{"formula": "AgAu3Hg4SeS3", "sg": "P1", "xc": "HSE06 hybrid DFT", "remark": "doubtful: it includes the strain energy of another functional's geometry", "mixing energy relative to AgAu3Hg4S4 and AgAu3Hg4Se4 in the P-1 structure [meV atom⁻¹]": 1.054}